| Crystal | Space group | Functional | Result |
|---|---|---|---|
| cubic sodium thiophosphate | P-43m, No. 215 | r2SCAN+rVV10 | magnetic moment per atom 0.00 μ_B/atom |
| tetragonal zirconium tantalum selenide ZrTa8Se | P4/nmm, No. 129 | DFT (PBE) | calculated E_g 0.00 eV |
| hexagonal Zr5Sn3 intermetallic | P6_3/mcm, No. 193 | r2SCAN meta-GGA | V/N 22.8 Å³/atom |
| rhombohedral ordered InTe0.5S0.5 | R3m, No. 160 | r2SCAN+rVV10 | bulk modulus 23 GPa |
| quadruple perovskite SrCu3Fe4O12 | Im-3 | r2SCAN+U | enthalpy of formation -1.44 eV/atom |
| tetragonal lead platinum bromide PbPtBr6 | P4_2/m, No. 84 | r2SCAN meta-GGA | V/N 31.7 Å³/atom |
| tetragonal uranium gold antimonide UAuSb2 | P4/nmm, No. 129 | r2SCAN meta-GGA | V/N 24.7 Å³/atom |
| tetragonal strontium platinum aluminum silicide SrPtAl2Si | I4mm, No. 107 | DFT (PBE) | magnetic moment per atom 0.00 μ_B/atom |